With r2SCAN-D4//ωB97X-D3(BJ), we obtain for the gas-phase electron-impact dissociative ionization GeFCl2 + e⁻ → Cl⁺ + GeFCl + 2e⁻ (remark: not checked against measurements) a thermochemical threshold at 0 K of 15.04 eV.

Calculations on the gas-phase dissociative ionization e⁻ + GeCl3(acac) → GeCl3 + acac⁺ (rearranged) + 2 e⁻ (acac: acetylacetonato) with PBE0-D3(BJ)//ωB97X-D3(BJ) (remark: not checked against measurements) yield a thermochemical threshold at 0 K of 11.23 eV.

With ωB97M-V//ωB97X-D3(BJ), we obtain for the gas-phase dissociative ionization e⁻ + GaH3(PMe3) → GaH3 + PMe3⁺ + 2 e⁻ (remark: not checked against measurements) a thermochemical threshold at 0 K of 8.75 eV.

Calculations on the gas-phase dissociative ionization e⁻ + c-C3H6 → C3H5 (SMILES [CH]1CC1) + H⁺ + 2 e⁻ (parent molecule: cyclopropane) with B2GP-PLYP-D3(BJ)//ωB97X-D3(BJ) (remark: this method's mean absolute error is over its lab check's limit) yield a thermochemical threshold at 0 K of 18.11 eV.

With ωB97M-V//ωB97X-D3(BJ), we obtain for the gas-phase dissociative ionization e⁻ + GeF(dmamp) → Ge(dmamp) + F⁺ + 2 e⁻ (dmamp: 1-dimethylamino-2-methyl-2-propoxo) (remark: not checked against measurements) a thermochemical threshold at 0 K of 23.20 eV.

With PBE0-D3(BJ)//ωB97X-D3(BJ), we obtain for the gas-phase dissociative ionization e⁻ + SnH2Me2 → SnHMe2⁺ + H + 2 e⁻ (remark: not checked against measurements) a thermochemical threshold at 0 K of 9.79 eV.

Calculations on dissociative electron attachment to gas-phase CoH(CO)2 producing CoH(CO)⁻ and CO with CCSD(T)//ωB97X-D3(BJ) (remark: not checked against measurements) yield a thermochemical threshold at 0 K of -0.37 eV.

Calculations on the gas-phase dissociative electron attachment e⁻ + Si(vinyl)Cl2 → SiCl2 + C2H3⁻ with ωB97M-V//ωB97X-D3(BJ) (remark: not checked against measurements) yield a thermochemical threshold at 0 K of 1.53 eV.

With B2GP-PLYP-D3(BJ)//ωB97X-D3(BJ), we obtain for the gas-phase dissociative ionization e⁻ + SF3Cl → SF2Cl⁺ + F + 2 e⁻ (remark: not checked against measurements) a thermochemical threshold at 0 K of 11.78 eV.

With B2GP-PLYP-D3(BJ)//ωB97X-D3(BJ), we obtain for the gas-phase dissociative ionization e⁻ + BMeEt → BEt⁺ (rearranged) + CH3 + 2 e⁻ (remark: not checked against measurements) a thermochemical threshold at 0 K of 11.68 eV.

Calculations on the gas-phase dissociative electron attachment e⁻ + Si(SiMe3)F3 → Si(SiMe3)F2⁻ + F with B2GP-PLYP-D3(BJ)//ωB97X-D3(BJ) (remark: not checked against measurements) yield a thermochemical threshold at 0 K of 5.33 eV.

Calculations on the gas-phase electron collision with CHF=CH that yields a singly charged atomic hydrogen cation, neutral CHFC and 2 free electrons (parent molecule: 2-fluorovinyl radical) with PBE0-D3(BJ)//ωB97X-D3(BJ) (remark: not checked against measurements) yield a thermochemical threshold at 0 K of 17.87 eV.

With CCSD(T)//ωB97X-D3(BJ), we obtain for the dissociative attachment process e + Si2HCl5 → Cl + SiCl3SiHCl⁻ in the gas phase (parent molecule: pentachlorodisilane) (remark: not checked against measurements) a thermochemical threshold at 0 K of 1.70 eV.

Calculations on the gas-phase dissociative ionization e⁻ + BMe → B⁺ + CH3 + 2 e⁻ with ωB97M-V//ωB97X-D3(BJ) (remark: not checked against measurements) yield a thermochemical threshold at 0 K of 12.30 eV.

Calculations on e + Bi(NH2)3 → NH2 + Bi(NH2)2+ + 2e (dissociative ionization, gas phase) with r2SCAN-D4//ωB97X-D3(BJ) (remark: not checked against measurements) yield a thermochemical threshold at 0 K of 8.92 eV.

With B2GP-PLYP-D3(BJ)//ωB97X-D3(BJ), we obtain for I⁻ production by DEA to gas-phase SiF2ClI with SiF2Cl as the neutral fragment (remark: not checked against measurements) a thermochemical threshold at 0 K of 0.35 eV.

With CCSD(T)//ωB97X-D3(BJ), we obtain for ion-pair production in the gas phase (e + NiCl2 → NiCl⁺ + Cl⁻ + e) (remark: not checked against measurements) a thermochemical threshold at 0 K of 9.57 eV.

With B2GP-PLYP-D3(BJ)//ωB97X-D3(BJ), we obtain for the gas-phase dissociative ionization e⁻ + BMe2(AsH3) → BMe2 + AsH3⁺ + 2 e⁻ (remark: not checked against measurements; the neutral has a lower form) a thermochemical threshold at 0 K of 10.12 eV.

With CCSD(T)//ωB97X-D3(BJ), we obtain for the gas-phase dissociative ionization e⁻ + GeEtCl → GeEt + Cl⁺ + 2 e⁻ (remark: not checked against measurements) a thermochemical threshold at 0 K of 17.03 eV.

Calculations on the gas-phase dissociative electron attachment e⁻ + MoCl(OMe) → Mo(OMe)⁻ + Cl with r2SCAN-D4//ωB97X-D3(BJ) (remark: not checked against measurements) yield a thermochemical threshold at 0 K of 3.83 eV.

With r2SCAN-D4//ωB97X-D3(BJ), we obtain for gas-phase formation of the bare Se⁺ ion via e⁻ + Se(CF3) → Se⁺ + CF3 + 2e⁻ (remark: not checked against measurements) a thermochemical threshold at 0 K of 12.37 eV.

With PBE0-D3(BJ)//ωB97X-D3(BJ), we obtain for ion-pair production in the gas phase (e + IrH2Cl → IrH2⁺ + Cl⁻ + e) (remark: not checked against measurements) a thermochemical threshold at 0 K of 8.67 eV.

With CCSD(T)//ωB97X-D3(BJ), we obtain for ion-pair production in the gas phase (e + InHCl2 → InHCl⁺ + Cl⁻ + e) (remark: not checked against measurements) a thermochemical threshold at 0 K of 7.79 eV.

With r2SCAN-D4//ωB97X-D3(BJ), we obtain for the gas-phase dissociative ionization e⁻ + Si(SiH3)2 → Si(SiH3) + SiH3⁺ + 2 e⁻ (remark: not checked against measurements) a thermochemical threshold at 0 K of 10.88 eV.

Calculations on e + SnF3(NH2) → NH2 + SnF3+ + 2e (dissociative ionization, gas phase) with ωB97M-V//ωB97X-D3(BJ) (remark: not checked against measurements) yield a thermochemical threshold at 0 K of 13.25 eV.

With B2GP-PLYP-D3(BJ)//ωB97X-D3(BJ), we obtain for the gas-phase dissociative ionization e⁻ + ZrF4(NHMe2) → ZrF4⁺ + HNMe2 + 2 e⁻ (remark: not checked against measurements) a thermochemical threshold at 0 K of 15.24 eV.

Calculations on the gas-phase dissociative electron attachment e⁻ + CrO2H(OiPr) → CrO2H⁻ + OiPr with PBE0-D3(BJ)//ωB97X-D3(BJ) (remark: not checked against measurements; the double hybrid and the other functionals disagree) yield a thermochemical threshold at 0 K of 0.41 eV.

With PBE0-D3(BJ)//ωB97X-D3(BJ), we obtain for the dissociative attachment process e + SiH2(OH)2 → H + SiH(OH)2⁻ in the gas phase (remark: not checked against measurements) a thermochemical threshold at 0 K of 2.81 eV.

Calculations on the gas-phase dissociative ionization e⁻ + WOF4(OMe2) → WOF3(OMe2)⁺ + F + 2 e⁻ with B2GP-PLYP-D3(BJ)//ωB97X-D3(BJ) (remark: not checked against measurements) yield a thermochemical threshold at 0 K of 12.42 eV.

With r2SCAN-D4//ωB97X-D3(BJ), we obtain for Ti⁻ production from gas-phase TiF by electron attachment with F atom loss (remark: not checked against measurements) a thermochemical threshold at 0 K of 5.74 eV.

Calculations on the gas-phase dissociative ionization e⁻ + SiHBr3 → SiHBr2 + Br⁺ + 2 e⁻ with PBE0-D3(BJ)//ωB97X-D3(BJ) (remark: not checked against measurements) yield a thermochemical threshold at 0 K of 15.55 eV.

With B2GP-PLYP-D3(BJ)//ωB97X-D3(BJ), we obtain for the gas-phase ion-pair formation e⁻ + SnMe2(tBu) → SnMe2⁻ + tBu⁺ + e⁻ (remark: not checked against measurements) a thermochemical threshold at 0 K of 7.28 eV.